Calculated properties

Sn3Ge3Pb2 in R3m, no. 160 by DFT-HSE06 → enthalpy of formation 0.1 eV atom⁻¹
Ru4PtAl5 in P4/mmm by MACE-MPA-0 (machine-learned potential) (remark: without LO-TO splitting) → highest phonon wavenumber at q = 0 (without LO–TO splitting) 351 1/cm